DFT results

ωB97M-V//r2SCAN+rVV10 predicts that the reaction OH* + Si(OH)(OtBu)3 → C12H27O4Si* + H2O (Si(OH)(OtBu)3 = tris(tert-butoxy)(hydroxy)silane) on amorphous SiO2 with a methylated surface, used as a model of SiOCH, having 2.8 Si-CH3 and 1.4 OH per square nanometer (1.45 nm² cell) (remark: r2SCAN+rVV10 missed its lab check on barriers; one patch of a glass that a learned potential made; the slab may have a lower form) has an E_TS − E_IS, with the adsorbed state as initial state (IS) of 1.52 eV and a transition-state energy referenced to the reactants at infinite separation of 0.38 eV.

rev-vdW-DF2//r2SCAN+rVV10 gives the reaction SiH3* + H* → SiH2* + H2(g) (elimination from an adsorbed fragment; the group's H leaves with the other site's H) at neighbouring atoms of two dimers in one row (Ge-SiH3 and Ge-H) on otherwise H-covered Ge(001)-2×1 (2.56 nm² cell) (remark: not checked against measurements; may be too high, as the path was followed without spin) an activation energy of 2.11 eV.

RPBE//r2SCAN+rVV10 predicts that the etch step (*Si)(*SiH)2SiH + H2O(g) + H2O(g) → (*Si)(*SiH)2Si(OH) + H2(g) + H2O(g) (H2O replacing H, with a second H2O as the proton's relay) on Si(110) with a single hydrogen atom chemisorbed on each first-layer silicon atom (1.25 nm² cell) (remark: r2SCAN+rVV10 missed its lab check on barriers) has an E(TS) − E(adsorbed reactants) of 1.77 eV, a ΔE‡ measured from the separated reactants of 1.67 eV and an E_a,rev (from adsorbed products) of 2.08 eV.

HSE06-D3(BJ)//r2SCAN+rVV10 predicts that the reaction Ru(chd)(CO)3 → Ru(chd)(CO)2* + CO (Ru(chd)(CO)3 = tricarbonyl(1,3-cyclohexadiene)ruthenium) on non-crystalline Si3N4 with 4.3 surface NH2 and 4.3 surface NH per square nanometer (1.16 nm² cell) (remark: r2SCAN+rVV10 missed its lab check on barriers; its edge-sharing tetrahedra may be unusually reactive; one patch of a glass that a learned potential made; the slab has a lower form) has an E_TS − E_IS, with the adsorbed state as initial state (IS) of 1.70 eV and a transition-state energy referenced to the reactants at infinite separation of 0.80 eV.

r2SCAN+rVV10 predicts that the reaction BH2* → BH* + H* (decomposition of an adsorbed fragment; the group's H moves to a surface Si atom that is three or more bonds from its site, and its B atom bonds to a surface Si atom that is two bonds from its site) at the two atoms of one dimer (Si-BH2 and Si-H) on Si(001)-2×1 surface with a single subsurface Ge atom beneath the reactive site, otherwise clean (2.36 nm² cell) (remark: this method missed its lab check on barriers; a spin crossing wasn't calculated; a structure isn't fully relaxed; the path was followed in a higher electronic state; the surface rearranged as it relaxed) has an activation energy of 1.97 eV and an activation energy for the back reaction of 2.59 eV.